DFT results

1. Ti5Pt4Pd (P4/mmm): GGA-PBEsol min. optical phonon freq. at Γ (imag. as negative) 45.59 1/cm
2. LaAu3Al3 (Pmmn): GGA-PBEsol min. optical phonon freq. at Γ (imag. as negative) 44.26 1/cm
3. La2Pd2Cu (Immm): r²SCAN min. optical phonon freq. at Γ (imag. as negative) 75.42 1/cm
4. BiNO4 (Aem2): rVV10 min. optical phonon freq. at Γ (imag. as negative) 67.03 1/cm
5. Mo4C3 (R3m): SevenNet-0 (machine-learned potential) min. optical phonon freq. at Γ (imag. as negative) 55.15 1/cm
6. ScRu2Ga2 (P4/mbm): GGA-PBEsol min. optical phonon freq. at Γ (imag. as negative) 11.67 1/cm
7. Mg2LaInSi (I4mm): GGA-PBEsol min. optical phonon freq. at Γ (imag. as negative) 90.87 1/cm
8. ZrNiSi (P4/nmm): PET-OMat-S (machine-learned potential) min. optical phonon freq. at Γ (imag. as negative) 139.6 1/cm
9. Mg3Y2 (P4/mmm): PET-MAD-S 1.6 (machine-learned potential) min. optical phonon freq. at Γ (imag. as negative) 54.11 1/cm
10. CsTlTeSe2 (C2/m): GGA-PBEsol min. optical phonon freq. at Γ (imag. as negative) 20.55 1/cm
11. Pd2AgCu3 (P4/mmm): GGA-PBEsol min. optical phonon freq. at Γ (imag. as negative) 106.4 1/cm
12. Ta4CN3 (P-6m2): PET-MAD-S 1.6 (machine-learned potential) min. optical phonon freq. at Γ (imag. as negative) 89.50 1/cm
13. SrMg3La2 (P4/mmm): MACE-MPA-0 (machine-learned potential) min. optical phonon freq. at Γ (imag. as negative) 60.33 1/cm
14. Ti2Pd2GaBi (I-42d): GGA-PBEsol min. optical phonon freq. at Γ (imag. as negative) 78.21 1/cm
15. Nb5Mo4 (I4/mmm): GGA-PBEsol min. optical phonon freq. at Γ (imag. as negative) 136.6 1/cm
16. Pt3AgCu8 (C2/m): PET-OMat-S (machine-learned potential) min. optical phonon freq. at Γ (imag. as negative) 55.58 1/cm